Simulation summary

formula; symmetry; theory; BR (300 K, r2SCAN) [GPa]; experiment
NiZn2; Immm; r2SCAN, Reuss's bound at 300 K; 130.9; -
Re4Al3; I4/mmm; r2SCAN, Reuss's bound at 300 K; 241.9; -
NbO2; P21/c, no. 14; r2SCAN, Reuss's bound at 300 K; 221.6; NbO2 (tetragonal, I41/a): bulk modulus 235.42 GPa (296 K, adiabatic, Hill average from single-crystal constants, ultrasonic pulse)
ε1-Cu3Ge; -; r2SCAN, Reuss's bound at 300 K; 131.7; -
pyrite-type IrO2; -; r2SCAN, Reuss's bound at 300 K; 311.1; -
Cu3Ag; P4/nmm; r2SCAN, Reuss's bound at 300 K; 128.0; -
VGaO4; P2/c, no. 13; r2SCAN, Reuss's bound at 300 K; 11.8; -